DFT results

crystal; symmetry; case; functional; remark; result
full-Heusler Ni2HfSn(100) surface; No. 225; top layer a half-occupied layer of Ni, then HfSn; r²SCAN; -; out-of-plane displacement of outer nickel atoms (positive away from the slab centre) -0.32 Å
La2OSeF2; R-3m; self-trapped hole; r²SCAN; -; "polaron binding energy 0.22 eV; level position above the VBM 0.72 eV; strain energy of the distorted lattice 0.50 eV"
ordered Ga0.5Al1.5O3; No. 148; substitutional magnesium impurity at the aluminum site, site 6c at 0 0 0.43; r²SCAN with HSE06 band edges; further charges may be stable; "number of unpaired spins in charge state 0 1; number of unpaired spins in charge state -1 0.00"
KCa4(BO3)3; No. 40; substitutional barium impurity at the potassium site, in the growth that favours it most; r²SCAN with HSE06 band edges; -; "defect formation energy ΔHD,q (q = +1, EF = EV) -3.35 eV; defect formation energy ΔHD,q (q = 0, EF = EV) 2.22 eV; defect formation energy ΔHD,q (q = -1, EF = EV) 7.79 eV; defect formation energy ΔHD,q (q = -2, EF = EV) 14.13 eV; defect formation energy ΔHD,q (q = -3, EF = EV) 20.57 eV"
Sc6Se5S; No. 12; -; r²SCAN; -; "closest Sc–S contact distance 2.46 Å; closest Sc–Se contact distance 2.71 Å"
orthorhombic GeS2; Fdd2; S vacancy, site 16b at 0.06 0.37 0.82; DD-RSH-CAM; -; "(2+/0) level relative to the valence band maximum 1.54 eV; (2+/0) level's depth below the conduction band minimum 2.84 eV; acceptor ionization energy (0/-) 3.04 eV; (0/-) level's depth below the conduction band minimum 1.34 eV; (-/2-) level relative to the valence band maximum 3.32 eV; (-/2-) level's depth below the conduction band minimum 1.06 eV"
Sr5(BO3)3F; No. 62; neutral vacancy on the boron sublattice, site 4c at 0.22 0.25 0.61, B-rich; r²SCAN; -; "E_f (unrelaxed) 10.44 eV; total magnetic moment change ΔM 1 μ_B"
CaRu2Al10(111) surface; No. 63; top layer a half-occupied layer of Ru, then Al; r²SCAN; -; mean of the two principal surface stresses (tension positive) 1.4 N/m